Relaxed structures from a DFT study of the reaction N-SiH2Cl* + NH3 + NH3 → N-SiH2(NH2)* + NH3·HCl (co-reactant's ligand exchange; following N-H* + SiH2Cl2 → N-SiH2Cl* + HCl; the grafted Si is bonded to one NH of the surface) on β-Si3N4(0001) with 6.0 NH2 and 6.0 NH per nm²

They can include metastable forms and reference structures, such as a clean host or a free molecule. Learned potentials proposed many of the starting structures, and made any amorphous part.

A slab (ClH52N71Si46), relaxed in r2SCAN+rVV10 with the first 60 atoms held:
170
Lattice="13.1581 0 0 -6.5791 11.3953 0 0 0 25" pbc="T T F"
H 10.907 0.976 6
H 6.859 1.361 6
H 1.971 1.461 6
H 4.328 4.775 6
H 0.28 5.159 6
H 8.55 5.26 6
H -2.251 8.573 6
H 6.859 8.958 6
H 1.971 9.058 6
H 4.546 1.866 6.36
H -0.657 2.727 6.36
H 9.268 3.005 6.359
H -2.033 5.664 6.36
H 5.922 6.525 6.36
H 2.69 6.803 6.359
H 4.546 9.463 6.36
H -0.657 10.323 6.36
H -3.89 10.602 6.359
N 8.772 0 7.197
Si 10.487 0.212 7.197
Si 7.731 1.378 7.197
Si 1.52 2.207 7.197
N -0.203 2.392 7.197
N 4.609 2.426 7.197
N 8.752 2.779 7.197
N 2.193 3.798 7.197
Si 3.908 4.011 7.197
Si 1.152 5.177 7.197
Si 8.099 6.006 7.197
N -1.97 6.225 7.197
N 6.376 6.19 7.197
N 2.173 6.577 7.197
N -4.386 7.597 7.197
Si -2.672 7.809 7.197
Si 7.731 8.975 7.197
Si 1.52 9.804 7.197
N -0.203 9.989 7.197
N 4.609 10.023 7.197
N -4.406 10.375 7.197
N 4.386 0 8.649
N 10.985 1.02 8.649
N 1.97 1.372 8.649
N 6.782 1.406 8.649
Si 5.059 1.591 8.649
Si -1.152 2.42 8.649
Si 9.251 3.586 8.649
N -2.193 3.798 8.649
N 4.406 4.818 8.649
N 0.203 5.205 8.649
N 8.549 5.171 8.649
Si -1.52 5.39 8.649
Si 5.427 6.218 8.649
Si 2.672 7.384 8.649
N 4.386 7.597 8.649
N -2.173 8.617 8.649
N 1.97 8.969 8.649
N 6.782 9.003 8.649
Si 5.059 9.188 8.649
Si -1.152 10.017 8.649
Si -3.908 11.183 8.649
Si 10.492 0.201 10.104
Si 7.738 1.39 10.105
Si 1.505 2.208 10.105
N -0.22 2.392 10.091
N 4.621 2.412 10.099
N 8.756 2.794 10.093
N 2.194 3.799 10.127
Si 3.914 3.997 10.103
Si 1.159 5.188 10.102
Si 8.085 6.008 10.102
N -1.96 6.214 10.096
N 6.36 6.19 10.095
N 2.184 6.589 10.094
N -4.385 7.598 10.131
Si -2.665 7.797 10.101
Si 7.739 8.989 10.102
Si 1.507 9.804 10.099
N -0.219 9.988 10.095
N 4.616 10.008 10.095
N -4.398 10.391 10.096
N 2.191 11.393 10.13
Si -1.172 2.408 11.547
N 10.98 1.003 11.554
N 1.952 1.383 11.56
N 6.802 1.416 11.565
Si 5.084 1.584 11.558
Si 9.246 3.606 11.552
N -2.196 3.804 11.64
N 4.416 4.795 11.559
N 0.219 5.225 11.556
N 8.532 5.18 11.557
Si -1.501 5.387 11.558
Si 5.419 6.203 11.558
Si 2.672 7.395 11.553
N -2.171 8.601 11.558
N 1.953 8.97 11.555
N 6.797 9.012 11.556
Si 5.077 9.185 11.555
Si -1.167 10.005 11.55
Si -3.918 11.208 11.557
N 4.386 0 11.658
N 4.388 7.596 11.654
N -0.163 2.426 12.911
N 4.573 2.448 12.945
N 8.753 2.735 12.933
N 6.424 6.217 12.94
N -2.011 6.256 12.941
N 2.187 6.509 12.94
N -0.15 10.014 12.928
N 4.571 10.062 12.931
N -4.404 10.315 12.933
Si 10.492 0.245 13.045
Si 7.734 1.373 13.037
Si 1.517 2.212 13.039
Si 3.899 4.018 13.021
Si 1.144 5.144 13.022
Si 8.118 6.004 13.024
Si -2.682 7.824 13.019
Si 7.722 8.957 13.021
Si 1.547 9.823 13.006
N 8.779 0.002 13.197
N 2.202 3.792 13.168
N -4.385 7.596 13.194
H 9.503 2.711 13.623
H -0.538 3.027 13.64
H -2.404 5.621 13.634
H 2.975 6.404 13.584
H 6.072 6.878 13.631
H -3.663 10.295 13.63
H -0.546 10.611 13.646
H 4.267 1.809 13.672
H 4.261 9.429 13.66
H 1.806 7.904 14.236
N 10.944 1.128 14.429
N 4.332 4.922 14.43
N 0.159 5.081 14.431
N 8.668 5.168 14.436
N -2.22 8.719 14.445
N 1.993 8.898 14.404
N 6.727 8.908 14.437
H 1.58 0.428 14.516
N 1.821 1.41 14.519
N 6.853 1.412 14.512
H 11.912 1.336 14.615
H 6.012 1.956 14.613
H 8.328 4.226 14.569
H 5.313 5.101 14.587
H -0.487 5.829 14.626
H -1.221 8.804 14.596
H 6.123 9.7 14.608
H 2.701 1.524 15.005
H 6.858 0.605 15.118
H 10.37 1.127 15.268
H 3.874 4.61 15.275
H 0.607 4.729 15.264
H 8.591 5.707 15.288
H -2.653 8.339 15.278
H 7.226 8.651 15.278
H -2.304 10.912 15.596
Si 2.292 9.334 16.003
N 4.211 0.392 16.113
H 8.294 1.989 16.1
H 3.295 10.404 16.144
H 3.413 0.294 16.733
H 5.029 0.424 16.711
N 9.07 1.907 16.757
H 2.636 8.131 16.792
H 9.388 2.844 16.975
Cl 0.58 10.108 16.961
H 8.696 1.51 17.611

A slab (ClH52N71Si46), relaxed in r2SCAN+rVV10 with the first 60 atoms held:
170
Lattice="13.1581 0 0 -6.5791 11.3953 0 0 0 25" pbc="T T F"
H 10.907 0.976 6
H 6.859 1.361 6
H 1.971 1.461 6
H 4.328 4.775 6
H 0.28 5.159 6
H 8.55 5.26 6
H -2.251 8.573 6
H 6.859 8.958 6
H 1.971 9.058 6
H 4.546 1.866 6.36
H -0.657 2.727 6.36
H 9.268 3.005 6.359
H -2.033 5.664 6.36
H 5.922 6.525 6.36
H 2.69 6.803 6.359
H 4.546 9.463 6.36
H -0.657 10.323 6.36
H -3.89 10.602 6.359
N 8.772 0 7.197
Si 10.487 0.212 7.197
Si 7.731 1.378 7.197
Si 1.52 2.207 7.197
N -0.203 2.392 7.197
N 4.609 2.426 7.197
N 8.752 2.779 7.197
N 2.193 3.798 7.197
Si 3.908 4.011 7.197
Si 1.152 5.177 7.197
Si 8.099 6.006 7.197
N -1.97 6.225 7.197
N 6.376 6.19 7.197
N 2.173 6.577 7.197
N -4.386 7.597 7.197
Si -2.672 7.809 7.197
Si 7.731 8.975 7.197
Si 1.52 9.804 7.197
N -0.203 9.989 7.197
N 4.609 10.023 7.197
N -4.406 10.375 7.197
N 4.386 0 8.649
N 10.985 1.02 8.649
N 1.97 1.372 8.649
N 6.782 1.406 8.649
Si 5.059 1.591 8.649
Si -1.152 2.42 8.649
Si 9.251 3.586 8.649
N -2.193 3.798 8.649
N 4.406 4.818 8.649
N 0.203 5.205 8.649
N 8.549 5.171 8.649
Si -1.52 5.39 8.649
Si 5.427 6.218 8.649
Si 2.672 7.384 8.649
N 4.386 7.597 8.649
N -2.173 8.617 8.649
N 1.97 8.969 8.649
N 6.782 9.003 8.649
Si 5.059 9.188 8.649
Si -1.152 10.017 8.649
Si -3.908 11.183 8.649
Si 10.491 0.201 10.101
Si 7.737 1.392 10.105
Si 1.506 2.208 10.103
N -0.22 2.391 10.095
N 4.62 2.413 10.096
N 8.761 2.792 10.096
N 2.193 3.798 10.124
Si 3.914 3.997 10.101
Si 1.159 5.187 10.1
Si 8.086 6.007 10.102
N -1.964 6.212 10.094
N 6.361 6.19 10.095
N 2.182 6.59 10.093
N -4.387 7.597 10.131
Si -2.666 7.798 10.103
Si 7.739 8.987 10.102
Si 1.504 9.804 10.101
N -0.22 9.988 10.096
N 4.615 10.01 10.095
N -4.399 10.388 10.095
N 2.192 11.394 10.136
N 4.384 0.002 11.648
N 10.986 1.004 11.557
N 1.95 1.375 11.554
N 6.798 1.422 11.562
Si 5.077 1.588 11.561
Si -1.163 2.41 11.557
Si 9.248 3.603 11.557
N 4.409 4.801 11.554
N 0.215 5.224 11.551
N 8.533 5.176 11.558
Si -1.503 5.39 11.557
Si 5.418 6.202 11.557
Si 2.67 7.396 11.553
N -2.172 8.603 11.557
N 1.949 8.97 11.559
N 6.794 9.016 11.556
Si 5.077 9.18 11.552
Si -1.169 10.008 11.555
Si -3.914 11.201 11.557
N -2.192 3.801 11.653
N 4.387 7.594 11.651
N -0.16 2.414 12.939
N 4.564 2.454 12.941
N 8.755 2.724 12.938
N 6.422 6.212 12.94
N -2.011 6.262 12.935
N 2.183 6.516 12.942
N -0.162 10.024 12.935
N 4.554 10.048 12.931
N -4.412 10.329 12.94
Si 10.474 0.228 13.017
Si 7.717 1.369 13.035
Si 1.538 2.205 13.022
Si 3.891 4.021 13.015
Si 1.139 5.153 13.017
Si 8.118 6.01 13.02
Si -2.681 7.831 13.025
Si 7.723 8.963 13.02
Si 1.527 9.818 13.009
N 2.189 3.797 13.149
N 8.77 0 13.203
N -4.388 7.6 13.184
H 4.147 1.827 13.629
H 9.493 2.708 13.638
H -0.495 3.092 13.623
H -2.393 5.629 13.635
H 2.975 6.393 13.579
H 6.074 6.878 13.629
H 4.199 9.408 13.635
H -3.662 10.296 13.63
H -0.512 10.684 13.628
H 1.837 7.902 14.224
N 10.956 1.101 14.439
N 6.724 1.306 14.432
N 2.099 1.415 14.448
N 4.3 4.933 14.426
N 0.157 5.077 14.424
N 8.675 5.181 14.437
N -2.252 8.73 14.432
N 1.993 8.9 14.408
N 6.719 8.898 14.431
H 11.955 1.249 14.519
H 1.789 0.468 14.61
H 6.035 2.022 14.596
H 8.336 4.239 14.577
H 5.276 5.116 14.606
H -0.447 5.853 14.649
H -1.282 8.943 14.611
H 6.095 9.678 14.582
H 0.599 4.667 15.238
H 10.592 0.668 15.28
H 7.118 0.935 15.283
H 1.976 1.998 15.272
H 3.817 4.624 15.26
H 8.573 5.728 15.282
H -2.727 8.459 15.281
H 7.223 8.672 15.277
H 10.971 2.921 15.715
Si 2.113 9.334 16.03
H -2.148 4.49 16.09
H 3.045 10.463 16.247
N -2.001 3.566 16.482
H 2.514 8.164 16.84
Cl 0.321 10.007 16.865
H 0.072 3.336 16.985
N 1.095 3.32 17.057
H 10.414 3.424 17.159
H 1.336 2.489 17.586
H 1.353 4.103 17.648

A slab (H48N70Si46), relaxed in r2SCAN+rVV10 with the first 60 atoms held:
164
Lattice="13.1581 0 0 -6.5791 11.3953 0 0 0 25" pbc="T T F"
H 10.907 0.976 6
H 6.859 1.361 6
H 1.971 1.461 6
H 4.328 4.775 6
H 0.28 5.159 6
H 8.55 5.26 6
H -2.251 8.573 6
H 6.859 8.958 6
H 1.971 9.058 6
H 4.546 1.866 6.36
H -0.657 2.727 6.36
H 9.268 3.005 6.359
H -2.033 5.664 6.36
H 5.922 6.525 6.36
H 2.69 6.803 6.359
H 4.546 9.463 6.36
H -0.657 10.323 6.36
H -3.89 10.602 6.359
N 8.772 0 7.197
Si 10.487 0.212 7.197
Si 7.731 1.378 7.197
Si 1.52 2.207 7.197
N -0.203 2.392 7.197
N 4.609 2.426 7.197
N 8.752 2.779 7.197
N 2.193 3.798 7.197
Si 3.908 4.011 7.197
Si 1.152 5.177 7.197
Si 8.099 6.006 7.197
N -1.97 6.225 7.197
N 6.376 6.19 7.197
N 2.173 6.577 7.197
N -4.386 7.597 7.197
Si -2.672 7.809 7.197
Si 7.731 8.975 7.197
Si 1.52 9.804 7.197
N -0.203 9.989 7.197
N 4.609 10.023 7.197
N -4.406 10.375 7.197
N 4.386 0 8.649
N 10.985 1.02 8.649
N 1.97 1.372 8.649
N 6.782 1.406 8.649
Si 5.059 1.591 8.649
Si -1.152 2.42 8.649
Si 9.251 3.586 8.649
N -2.193 3.798 8.649
N 4.406 4.818 8.649
N 0.203 5.205 8.649
N 8.549 5.171 8.649
Si -1.52 5.39 8.649
Si 5.427 6.218 8.649
Si 2.672 7.384 8.649
N 4.386 7.597 8.649
N -2.173 8.617 8.649
N 1.97 8.969 8.649
N 6.782 9.003 8.649
Si 5.059 9.188 8.649
Si -1.152 10.017 8.649
Si -3.908 11.183 8.649
Si 10.492 0.202 10.103
Si 7.738 1.39 10.104
Si 1.505 2.208 10.102
N -0.219 2.393 10.094
N 4.619 2.413 10.096
N 8.76 2.792 10.095
N 2.193 3.799 10.132
Si 3.915 3.998 10.102
Si 1.159 5.189 10.102
Si 8.086 6.005 10.103
N -1.962 6.212 10.095
N 6.36 6.19 10.095
N 2.182 6.59 10.094
N -4.386 7.596 10.132
Si -2.665 7.798 10.102
Si 7.738 8.986 10.101
Si 1.505 9.803 10.103
N -0.219 9.988 10.094
N 4.616 10.01 10.095
N -4.4 10.389 10.095
N 2.193 11.394 10.133
N 4.385 0.003 11.646
N 10.989 1.005 11.556
N 1.951 1.376 11.556
N 6.798 1.42 11.559
Si 5.079 1.587 11.558
Si -1.164 2.41 11.555
Si 9.245 3.6 11.56
N -2.194 3.8 11.648
N 4.412 4.8 11.557
N 0.215 5.221 11.556
N 8.53 5.174 11.559
Si -1.506 5.387 11.556
Si 5.417 6.206 11.556
Si 2.669 7.399 11.553
N 4.387 7.596 11.65
N -2.17 8.602 11.556
N 1.947 8.969 11.56
N 6.794 9.014 11.556
Si 5.074 9.184 11.554
Si -1.165 10.008 11.554
Si -3.912 11.2 11.555
N -0.155 2.43 12.934
N 4.568 2.453 12.94
N 8.756 2.721 12.941
N 6.423 6.221 12.938
N -2.02 6.253 12.937
N 2.189 6.509 12.935
N -0.159 10.028 12.931
N 4.563 10.054 12.93
N -4.404 10.322 12.937
Si 10.48 0.234 13.025
Si 7.724 1.361 13.028
Si 1.538 2.208 13.02
Si 3.9 4.022 13.018
Si 1.143 5.154 13.017
Si 8.118 6.007 13.023
Si -2.682 7.827 13.021
Si 7.724 8.961 13.016
Si 1.532 9.813 13.021
N 2.196 3.796 13.184
N -4.388 7.599 13.188
N 2.196 11.391 13.191
H 4.163 1.82 13.628
H 9.506 2.676 13.631
H -0.495 3.104 13.619
H -2.433 5.62 13.621
H 2.97 6.419 13.587
H 6.075 6.887 13.627
H -3.647 10.278 13.619
H -0.503 10.697 13.619
H 4.224 9.43 13.655
H 1.758 7.923 14.284
N 10.928 1.132 14.43
N 6.727 1.284 14.433
N 2.096 1.376 14.428
N 4.337 4.935 14.424
N 0.145 5.099 14.425
N 8.677 5.177 14.429
N -2.238 8.728 14.427
N 1.966 8.911 14.428
N 6.724 8.922 14.439
H 11.912 1.355 14.501
H 1.784 0.426 14.562
H 6.074 2.035 14.602
H 8.379 4.222 14.567
H 5.32 5.119 14.564
H -0.521 5.848 14.55
H -1.257 8.931 14.559
H 6.124 9.728 14.568
H 10.618 0.657 15.271
H 7.205 0.996 15.275
H 2.029 1.912 15.282
H 3.897 4.616 15.277
H 0.642 4.904 15.283
H 8.634 5.71 15.285
H -2.663 8.402 15.283
H 7.267 8.75 15.276
Si 2.242 9.36 16.046
H 4.579 8.959 16.06
N 3.919 9.683 16.317
H 1.555 10.616 16.457
H 1.711 8.246 16.887
H 4.19 10.09 17.201

A slab (H48N70Si46), relaxed in r2SCAN+rVV10 with the first 60 atoms held:
164
Lattice="13.1581 0 0 -6.5791 11.3953 0 0 0 25" pbc="T T F"
H 10.907 0.976 6
H 6.859 1.361 6
H 1.971 1.461 6
H 4.328 4.775 6
H 0.28 5.159 6
H 8.55 5.26 6
H -2.251 8.573 6
H 6.859 8.958 6
H 1.971 9.058 6
H 4.546 1.866 6.36
H -0.657 2.727 6.36
H 9.268 3.005 6.359
H -2.033 5.664 6.36
H 5.922 6.525 6.36
H 2.69 6.803 6.359
H 4.546 9.463 6.36
H -0.657 10.323 6.36
H -3.89 10.602 6.359
N 8.772 0 7.197
Si 10.487 0.212 7.197
Si 7.731 1.378 7.197
Si 1.52 2.207 7.197
N -0.203 2.392 7.197
N 4.609 2.426 7.197
N 8.752 2.779 7.197
N 2.193 3.798 7.197
Si 3.908 4.011 7.197
Si 1.152 5.177 7.197
Si 8.099 6.006 7.197
N -1.97 6.225 7.197
N 6.376 6.19 7.197
N 2.173 6.577 7.197
N -4.386 7.597 7.197
Si -2.672 7.809 7.197
Si 7.731 8.975 7.197
Si 1.52 9.804 7.197
N -0.203 9.989 7.197
N 4.609 10.023 7.197
N -4.406 10.375 7.197
N 4.386 0 8.649
N 10.985 1.02 8.649
N 1.97 1.372 8.649
N 6.782 1.406 8.649
Si 5.059 1.591 8.649
Si -1.152 2.42 8.649
Si 9.251 3.586 8.649
N -2.193 3.798 8.649
N 4.406 4.818 8.649
N 0.203 5.205 8.649
N 8.549 5.171 8.649
Si -1.52 5.39 8.649
Si 5.427 6.218 8.649
Si 2.672 7.384 8.649
N 4.386 7.597 8.649
N -2.173 8.617 8.649
N 1.97 8.969 8.649
N 6.782 9.003 8.649
Si 5.059 9.188 8.649
Si -1.152 10.017 8.649
Si -3.908 11.183 8.649
Si 10.493 0.2 10.104
Si 7.737 1.387 10.103
Si 1.504 2.208 10.103
N -0.221 2.392 10.097
N 4.618 2.413 10.095
N 8.76 2.79 10.093
N 2.192 3.798 10.131
Si 3.914 3.998 10.102
Si 1.16 5.19 10.102
Si 8.086 6.01 10.099
N -1.962 6.212 10.095
N 6.361 6.189 10.093
N 2.182 6.592 10.096
N -4.385 7.599 10.128
Si -2.665 7.798 10.102
Si 7.738 8.988 10.103
Si 1.505 9.802 10.106
N -0.219 9.989 10.094
N 4.618 10.01 10.096
N -4.4 10.39 10.095
N 2.193 11.393 10.134
Si 9.245 3.606 11.547
N 4.382 0.002 11.646
N 10.986 1.002 11.561
N 1.947 1.376 11.558
N 6.797 1.418 11.557
Si 5.077 1.586 11.557
Si -1.166 2.407 11.559
N 4.412 4.8 11.556
N 0.217 5.222 11.557
N 8.537 5.18 11.551
Si -1.503 5.387 11.556
Si 5.418 6.205 11.555
Si 2.672 7.403 11.557
N 4.39 7.597 11.649
N -2.168 8.6 11.555
N 1.947 8.971 11.565
N 6.798 9.012 11.557
Si 5.08 9.184 11.557
Si -1.167 10.009 11.553
Si -3.915 11.199 11.557
N -2.194 3.799 11.653
N -0.159 2.434 12.943
N 4.566 2.451 12.939
N 8.734 2.733 12.925
N 6.424 6.212 12.936
N -2.015 6.253 12.937
N 2.196 6.513 12.941
N -0.161 10.031 12.928
N 4.574 10.057 12.933
N -4.409 10.323 12.939
Si 10.474 0.223 13.031
Si 7.715 1.362 13.028
Si 1.537 2.207 13.022
Si 3.9 4.02 13.018
Si 1.149 5.159 13.017
Si 8.119 6.01 13.013
Si -2.678 7.828 13.021
Si 7.722 8.959 13.026
Si 1.528 9.809 13.032
N 8.77 0.003 13.194
N 2.195 3.796 13.182
N -4.381 7.596 13.182
H 4.159 1.818 13.626
H -0.471 3.152 13.598
H -2.415 5.62 13.627
H 2.984 6.408 13.584
H 6.091 6.9 13.612
H -3.658 10.288 13.627
H -0.518 10.683 13.625
H 9.418 2.833 13.664
H 4.274 9.434 13.679
H 1.885 7.938 14.323
N 6.74 1.31 14.439
N 2.095 1.374 14.428
N 4.333 4.933 14.42
N 0.144 5.096 14.424
N 8.662 5.17 14.432
N -2.232 8.726 14.426
N 1.977 8.943 14.447
N 6.738 8.856 14.434
N 10.986 0.969 14.501
H 11.885 1.433 14.489
H 1.77 0.427 14.563
H 6.062 2.032 14.624
H 8.233 4.274 14.615
H 5.308 5.156 14.554
H -0.504 5.861 14.552
H -1.25 8.915 14.573
H 6.04 9.545 14.665
H 10.315 1.471 15.062
H 7.145 0.911 15.273
H 2.025 1.909 15.283
H 3.897 4.629 15.279
H 0.654 4.911 15.277
H 8.643 5.745 15.264
H -2.681 8.427 15.281
H 7.197 8.51 15.264
H 4.342 10.735 15.875
Si 2.326 9.502 16.025
N 3.988 9.868 16.276
H 1.453 10.682 16.302
H 1.995 8.432 17.004
H 4.373 9.707 17.195

A slab (H48N70Si46), relaxed in r2SCAN+rVV10 with the first 60 atoms held:
164
Lattice="13.1581 0 0 -6.5791 11.3953 0 0 0 25" pbc="T T F"
H 10.907 0.976 6
H 6.859 1.361 6
H 1.971 1.461 6
H 4.328 4.775 6
H 0.28 5.159 6
H 8.55 5.26 6
H -2.251 8.573 6
H 6.859 8.958 6
H 1.971 9.058 6
H 4.546 1.866 6.36
H -0.657 2.727 6.36
H 9.268 3.005 6.359
H -2.033 5.664 6.36
H 5.922 6.525 6.36
H 2.69 6.803 6.359
H 4.546 9.463 6.36
H -0.657 10.323 6.36
H -3.89 10.602 6.359
N 8.772 0 7.197
Si 10.487 0.212 7.197
Si 7.731 1.378 7.197
Si 1.52 2.207 7.197
N -0.203 2.392 7.197
N 4.609 2.426 7.197
N 8.752 2.779 7.197
N 2.193 3.798 7.197
Si 3.908 4.011 7.197
Si 1.152 5.177 7.197
Si 8.099 6.006 7.197
N -1.97 6.225 7.197
N 6.376 6.19 7.197
N 2.173 6.577 7.197
N -4.386 7.597 7.197
Si -2.672 7.809 7.197
Si 7.731 8.975 7.197
Si 1.52 9.804 7.197
N -0.203 9.989 7.197
N 4.609 10.023 7.197
N -4.406 10.375 7.197
N 4.386 0 8.649
N 10.985 1.02 8.649
N 1.97 1.372 8.649
N 6.782 1.406 8.649
Si 5.059 1.591 8.649
Si -1.152 2.42 8.649
Si 9.251 3.586 8.649
N -2.193 3.798 8.649
N 4.406 4.818 8.649
N 0.203 5.205 8.649
N 8.549 5.171 8.649
Si -1.52 5.39 8.649
Si 5.427 6.218 8.649
Si 2.672 7.384 8.649
N 4.386 7.597 8.649
N -2.173 8.617 8.649
N 1.97 8.969 8.649
N 6.782 9.003 8.649
Si 5.059 9.188 8.649
Si -1.152 10.017 8.649
Si -3.908 11.183 8.649
N 8.772 -0.001 10.131
Si 10.492 0.201 10.103
Si 7.739 1.39 10.103
Si 1.505 2.209 10.102
N -0.22 2.392 10.095
N 4.62 2.415 10.095
N 8.76 2.792 10.095
N 2.194 3.799 10.133
Si 3.915 3.998 10.103
Si 1.159 5.189 10.102
Si 8.085 6.004 10.104
N -1.962 6.21 10.096
N 6.359 6.191 10.097
N 2.181 6.592 10.095
N -4.386 7.595 10.131
Si -2.664 7.796 10.102
Si 7.74 8.985 10.1
Si 1.506 9.803 10.107
N -0.219 9.988 10.091
N 4.618 10.01 10.095
N -4.4 10.388 10.092
Si -1.168 10.009 11.547
Si -3.909 11.202 11.548
N 4.385 0.003 11.634
N 10.991 0.998 11.559
N 1.949 1.374 11.555
N 6.799 1.419 11.559
Si 5.081 1.586 11.554
Si -1.165 2.406 11.557
Si 9.244 3.598 11.56
N 4.413 4.8 11.561
N 0.216 5.215 11.556
N 8.526 5.173 11.561
Si -1.505 5.383 11.557
Si 5.415 6.207 11.557
Si 2.665 7.405 11.555
N -2.17 8.599 11.555
N 1.945 8.975 11.567
N 6.798 9.015 11.557
Si 5.078 9.184 11.551
N 10.963 3.796 11.65
N 4.386 7.599 11.653
N -0.156 2.423 12.937
N 4.565 2.445 12.937
N 8.755 2.717 12.94
N -2.018 6.25 12.937
N 6.42 6.225 12.942
N 2.187 6.5 12.926
N -0.168 10.036 12.921
N 4.571 10.051 12.935
N -4.389 10.321 12.93
Si 10.476 0.228 13.027
Si 7.724 1.354 13.028
Si 1.537 2.201 13.021
Si 3.899 4.015 13.019
Si 1.146 5.147 13.017
Si 8.117 6.008 13.025
Si -2.676 7.825 13.022
Si 7.737 8.965 13.011
Si 1.518 9.811 13.04
N 2.196 3.788 13.186
N -4.385 7.598 13.188
N 2.198 11.386 13.193
H 4.157 1.81 13.622
H 9.51 2.674 13.624
H -0.496 3.097 13.621
H -2.43 5.618 13.623
H 2.931 6.477 13.621
H 6.064 6.876 13.637
H 4.248 9.4 13.643
H -3.628 10.272 13.607
H -0.522 10.684 13.622
H 1.509 7.943 14.262
N 10.925 1.131 14.426
N 6.728 1.282 14.434
N 2.097 1.367 14.427
N 0.152 5.096 14.427
N 8.672 5.173 14.43
N -2.233 8.724 14.428
N 1.848 8.889 14.449
N 6.752 8.973 14.447
H 1.805 0.409 14.548
H 11.902 1.355 14.546
N 4.359 4.887 14.452
H 6.07 2.028 14.599
H 8.375 4.217 14.558
H 5.354 5.046 14.55
H -0.522 5.837 14.559
H -1.252 8.926 14.57
H 6.204 9.819 14.555
H 10.508 0.799 15.285
H 7.201 0.996 15.279
H 2.016 1.89 15.287
H 3.994 4.446 15.288
H 0.64 4.882 15.286
H 8.618 5.7 15.29
H -2.664 8.402 15.283
H 7.307 8.819 15.281
H 5.003 8.215 15.43
H 4.049 6.925 15.77
N 4.169 7.919 15.93
Si 2.761 8.903 15.901
H 3.191 10.301 16.165
H 1.89 8.404 16.995

A slab (H48N70Si46), relaxed in r2SCAN+rVV10 with the first 60 atoms held:
164
Lattice="13.1581 0 0 -6.5791 11.3953 0 0 0 25" pbc="T T F"
H 10.907 0.976 6
H 6.859 1.361 6
H 1.971 1.461 6
H 4.328 4.775 6
H 0.28 5.159 6
H 8.55 5.26 6
H -2.251 8.573 6
H 6.859 8.958 6
H 1.971 9.058 6
H 4.546 1.866 6.36
H -0.657 2.727 6.36
H 9.268 3.005 6.359
H -2.033 5.664 6.36
H 5.922 6.525 6.36
H 2.69 6.803 6.359
H 4.546 9.463 6.36
H -0.657 10.323 6.36
H -3.89 10.602 6.359
N 8.772 0 7.197
Si 10.487 0.212 7.197
Si 7.731 1.378 7.197
Si 1.52 2.207 7.197
N -0.203 2.392 7.197
N 4.609 2.426 7.197
N 8.752 2.779 7.197
N 2.193 3.798 7.197
Si 3.908 4.011 7.197
Si 1.152 5.177 7.197
Si 8.099 6.006 7.197
N -1.97 6.225 7.197
N 6.376 6.19 7.197
N 2.173 6.577 7.197
N -4.386 7.597 7.197
Si -2.672 7.809 7.197
Si 7.731 8.975 7.197
Si 1.52 9.804 7.197
N -0.203 9.989 7.197
N 4.609 10.023 7.197
N -4.406 10.375 7.197
N 4.386 0 8.649
N 10.985 1.02 8.649
N 1.97 1.372 8.649
N 6.782 1.406 8.649
Si 5.059 1.591 8.649
Si -1.152 2.42 8.649
Si 9.251 3.586 8.649
N -2.193 3.798 8.649
N 4.406 4.818 8.649
N 0.203 5.205 8.649
N 8.549 5.171 8.649
Si -1.52 5.39 8.649
Si 5.427 6.218 8.649
Si 2.672 7.384 8.649
N 4.386 7.597 8.649
N -2.173 8.617 8.649
N 1.97 8.969 8.649
N 6.782 9.003 8.649
Si 5.059 9.188 8.649
Si -1.152 10.017 8.649
Si -3.908 11.183 8.649
Si 10.492 0.201 10.102
Si 7.738 1.39 10.103
Si 1.505 2.208 10.102
N -0.219 2.392 10.095
N 4.618 2.414 10.095
N 8.76 2.792 10.094
N 2.192 3.799 10.132
Si 3.914 3.998 10.102
Si 1.158 5.189 10.102
Si 8.086 6.006 10.102
N -1.962 6.212 10.095
N 6.36 6.191 10.095
N 2.182 6.59 10.095
N -4.386 7.597 10.131
Si -2.665 7.797 10.102
Si 7.738 8.987 10.102
Si 1.505 9.803 10.104
N -0.22 9.987 10.094
N 4.616 10.01 10.095
N -4.399 10.389 10.095
N 2.193 11.393 10.131
N 4.384 0.003 11.646
N 10.988 1.003 11.555
N 1.952 1.377 11.556
N 6.798 1.419 11.556
Si 5.08 1.588 11.557
Si -1.164 2.408 11.557
Si 9.244 3.6 11.558
N 10.964 3.798 11.65
N 4.41 4.802 11.556
N 0.215 5.222 11.557
N 8.531 5.175 11.557
Si -1.507 5.385 11.556
Si 5.417 6.206 11.556
Si 2.669 7.4 11.555
N -2.17 8.601 11.556
N 1.945 8.969 11.563
N 6.796 9.016 11.557
Si 5.077 9.186 11.555
Si -1.167 10.009 11.553
Si -3.912 11.2 11.556
N 4.387 7.599 11.652
N -0.155 2.423 12.936
N 4.57 2.455 12.937
N 8.745 2.727 12.939
N 6.422 6.219 12.938
N -2.021 6.251 12.937
N 2.192 6.511 12.941
N -0.164 10.028 12.933
N 4.564 10.057 12.935
N -4.405 10.323 12.938
Si 10.473 0.235 13.022
Si 7.716 1.365 13.031
Si 1.539 2.208 13.02
Si 3.9 4.021 13.018
Si 1.144 5.155 13.018
Si 8.117 6.007 13.021
Si -2.683 7.825 13.018
Si 7.723 8.961 13.021
Si 1.527 9.816 13.021
N 8.771 -0.001 13.184
N 2.196 3.797 13.183
N -4.387 7.598 13.187
H 4.181 1.823 13.634
H 9.496 2.687 13.628
H -0.499 3.092 13.623
H -2.437 5.618 13.619
H 2.98 6.406 13.583
H 6.08 6.893 13.621
H 4.215 9.42 13.645
H -3.652 10.285 13.624
H -0.505 10.711 13.609
H 1.837 7.924 14.29
N 10.91 1.147 14.42
N 6.734 1.276 14.434
N 2.096 1.377 14.43
N 4.333 4.935 14.421
N 0.144 5.098 14.426
N 8.676 5.176 14.429
N -2.229 8.723 14.427
N 1.967 8.925 14.436
N 6.722 8.897 14.431
H -0.524 5.846 14.548
H -1.242 8.913 14.536
H 1.777 0.428 14.565
H 11.89 1.347 14.56
H 8.364 4.226 14.569
H 5.313 5.135 14.564
H 6.092 9.669 14.593
H 6.089 2.017 14.656
H 7.149 0.833 15.246
H 10.469 0.828 15.272
H 2.025 1.915 15.283
H 3.888 4.632 15.276
H 0.646 4.911 15.283
H 8.62 5.714 15.283
H -2.636 8.373 15.284
H 7.219 8.652 15.277
Si 2.326 9.4 16.027
H 3.613 10.138 16.178
N 1.158 10.516 16.649
H 0.191 10.225 16.687
H 2.446 8.134 16.808
H 1.392 11.017 17.495
